Simulation summary

trigonal Th2NAsO (space group P3m1, trigonal) by r2SCAN → atomic volume 20 Å3/atom
tetragonal CsRbGeBr3Cl (space group I4mm, tetragonal) by HISS → atomic volume 37 Å3/atom
BaSr3In4N4 (space group I4mm) by r2SCAN → atomic volume 22 Å3/atom
TiRhAl4 (space group Cmmm) by r2SCAN → atomic volume 18 Å3/atom